First-principles data

α-cristobalite SiO₂(101) slab bearing 4.9 single silanols (≡Si-OH) per square nanometer of surface, gain peak (mostly the O-H stretch of OH bonded to Si; the lower in wavenumber of 2 such) in the infrared difference spectrum (after less before, reacting groups only, field normal to the surface, 20 cm-1 line width) of the step O-SiMe3* + Al2Me6 → O-Al2Me5* + SiMe4 (earlier: SiMe3(NMe2) binds at O-H and loses NMe2 as HNMe2), 1.6 nm² surface cell by r2SCAN+rVV10 (remark: not checked against measurements; the product may have lower forms) -> IR intensity gain per cell, expressed as a single line of equal peak height 22 km/mol